First-principles data

Q: What does DD-r2SCANH give for a neutral selenium interstitial in triclinic ZnHgC4N4Se4 in P1, #1 (supercell of 28 atoms)?
A: The theoretical largest gap near E_F is 4.254 eV and the theoretical energy separation between the highest filled and lowest empty states is 4.254 eV.

Task: estimate the PBEsol+U result for V substituting for Sr in rock-salt SrO in Fm-3m (1 in 16) (remark: doubtful).
Answer: theoretical largest gap near E_F 2.128 eV
As measured, undoped SrO (Fm-3m) has a band gap of 5.8 eV.

Task: estimate the rVV10 result for PdPS in Pbcn.
Answer: theoretical largest gap near E_F 0.751 eV and theoretical energy separation between the highest filled and lowest empty states 0.751 eV
Experiment gives it a band gap of 1.4 eV (single crystal, 300 to 450 K, thermal gap, twice the activation energy, resistivity vs temperature).

Task: estimate the HSE12s result for rhombohedral AlGaS3 in R32, #155.
Answer: theoretical largest gap near E_F 2.319 eV and theoretical energy separation between the highest filled and lowest empty states 2.319 eV